crystal  space group  system  functional  remark  result
Ca2 Hf1 O6 Ti1  #124  -  HSE06  -  relative energy E_rel (reference: I4/m ordering) 11.75 meV/atom
BaV2PbO6  P4/mmm  -  HSE06  -  calculated E_gap 0.00 eV
TeBr  P-1  -  r2SCAN+D3(BJ)  -  hole effective mass (harmonic mean over directions) 1.613 m_0
NaSc2SbO6  R3  on the lattice of NaSc2BiO6  HLE17  doubtful  hole effective mass (harmonic mean over directions) 6.794 m_0